According to ωB97M-V//r²SCAN+rVV10, the reaction Sn* + 4 F* + 4 CF3COOH(g) → Sn vacancy + Sn(CF3COO)4(g) + 4 HF(g) at a top Sn atom (originally bonded to 5 O and 1 F) on rutile-structured SnO2(110) after surface fluorination to 9.3 F/nm² (surface area of 1.29 nm² per cell) (remark: r2SCAN+rVV10 missed its lab check on which materials etch; sensitive to the slab's thickness) has an overall reaction energy per removed atom of 5.80 eV.